DFT results

crystal, case, theory, remark, core-level Ti 2p3/2 binding-energy shift (relative to the substrate's own line) [eV], initial-state part of the Ti 2p3/2 shift (relative to the substrate's own line) [eV], final-state (screening) part of the Ti 2p3/2 shift (relative to the substrate's own line) [eV]
bare C54-TiSi2(001), "surface Ti atom (bonded to 8 Si, and to O of the adsorbate; level with the adsorbate-free surface's top heavy atom) beside intact adsorbed H2O, coverage 0.64 per nm²", r²SCAN ΔSCF on r²SCAN+rVV10 geometries, "its lab check passed, but had no case like this; the thin slab distorts; the surface is metastable, as it has a lower form", 0.65, 1.02, -0.37
"bare, unpassivated (100) TiN", "surface Ti atom (bonded to 5 N, and to O of the adsorbate; 0.1 Å below the adsorbate-free surface's top heavy atom) beside intact adsorbed HCOOH, at a coverage of 0.86/nm²", r²SCAN ΔSCF on r²SCAN+rVV10 geometries, "its lab check passed, but had no case like this; at best metastable, as a reacted form is lower", 0.19, 0.30, -0.11